When the initial uptake of bis(ethylcyclopentadienyl)ruthenium after the inhibitor iodoethane (100 Pa; a layer with a one-molecule gap in each cell wherever it stays) on adsorbate-free Ru(0001) against model SiOCH (methylated a-SiO2, 2.8 Si-bound CH3 and 1.4 OH per square nanometre) (at 10 Pa precursor) is calculated with transition-state theory on r2SCAN+rVV10 (no better than guessing on published processes) (remark: this method missed its lab check on sticking probabilities; first steps on ideal surfaces, not a film's selectivity; one patch of a glass that a learned potential made; the limits are for a further step that takes 1 s or no time; the slab may have a lower form; this approach missed its lab check on selectivity; uptake on Ru(0001) may be too high; uptake on SiOCH may be too high), the log10 uptake-rate ratio, Ru(0001) over SiOCH, at 150 °C (lower bound) is 18.8 and the orders of magnitude by which uptake on Ru(0001) is faster than on SiOCH at 150 °C, upper limit is 22.8.